crystal	space group	system	theory	surface energy [J/m²]
orthorhombic PbSe	Cmcm	(010)-oriented surface	r2SCAN+rVV10	0.25
ilmenite-type MnNiO3	-	(0001)-oriented surface	r2SCAN	1.03
orthorhombic InPt2Cs2	Ibam	(010)-oriented surface	r2SCAN+rVV10	0.28
orthorhombic Al6Ru2Ni3	Immm	(100)-oriented surface, without spin polarization	LDA	2.12